Calculated properties

Task: estimate the HSE result for As₂Se₃ (C2/m).
Answer: computed widest gap near the Fermi level 1.073 eV and computed gap between filled and empty levels 1.073 eV
As measured, As2Se3 (amorphous) has an optical gap of 1.8 eV (bulk glass).